First-principles data

PBE predicts that L12 Fe3Pd (Pm-3m) (no spin) has a density of states N(E) averaged over approximately EF ± 0.4 eV of 1.998 states/eV per atom and a total energy with respect to the ferromagnetically initialised solution of 364.0 meV per Fe atom.
r2SCAN gives Mg₃FeNi₈O₁₆ (#160) a calculated gap between occupied and unoccupied bands at the sampled k-points (may overestimate the band gap, reported as 0 below 0.1 eV) of 0.00 eV.
HSE06@PBE gives Cs₄RhAgC₄ (#164) a calculated direct band gap of 1.765 eV.
PBEsol gives BaSrRu₂O₆ (#44) (uniaxial [010] strain of +1.5%) an a of 5.548 Å, a b of 7.993 Å, a lattice parameter c of 5.586 Å, a crystallographic density Dx of 7.013 g/cc, a mean nearest-neighbour (NN) spacing of 2.101 Å and a shortest O nearest-neighbour distance of 1.975 Å.